Computed values

Within r2SCAN, RuPtGa2 (space group P4/mmm) is found to have a bulk modulus of 214 GPa.